When the bond scission of adsorbed CCHCH2CCCH2CH2CHO that gives CCHCH2CCCH2CH2CO* and H* on ruthenium (0001) is calculated with RPBE//rev-vdW-DF2 (remark: not checked against measurements), the reaction energy (each species adsorbed separately) is -0.59 eV.